Computed values

compound & case & functional & remark & free energy of the product complex with respect to the isolated reactants at 25 °C [kJ mol⁻¹] \\
\hline
wet-etch cleavage of the Si-C bond of SiF$_3$-CH$_2$NH$_2$ by OH⁻ in water (cluster stand-in for an as-deposited or plasma-exposed low-k film) & 3 added explicit waters, c(etchant) = 1 mol/L, along the associative path & DLPNO-CCSD(T)/CBS//B3LYP-D4 plus ωB97M-V/SMD solvation & this method missed its lab check & -173.4 \\
Si-O bond breaking by H$_3$PO$_4$(aq) plus H$_3$O⁺(aq) in SiO$_2$ modeled as a Si(OSiH$_3$)$_2$(OH)-OSiH$_3$ cluster & 3 additional explicit water molecules, 1 M preassociated etchant, associative pathway & LC-ωPBE-D3(BJ)/SMD//B3LYP-D4 & this method missed its lab check & 36.6 \\
aqueous cleavage of the Ge-Ge bond of Ge(OGeH3)3-GeH3 (a cluster model of germanium under its native oxide) by F⁻ & 3 added explicit waters, c(etchant) = 1 mol/L, along the associative path & ωB97M-V/SMD//B3LYP-D4 & this method missed its lab check & 15.9 \\
the aqueous cleavage of the Si-Si bond of Si(SiH3)2F-SiH3 (a cluster model of silicon) by NH2O⁻ & 3 further explicit waters, etchant at 1 mol/L, associative path & PBE0-D3(BJ)/SMD//B3LYP-D4 & this method missed its lab check & -95.0 \\